Calculated properties

With DFT-r2SCAN, we obtain for Cr3OsO6(OH)2 in C2/m a volume per atom of 9.0 Å³ per atom.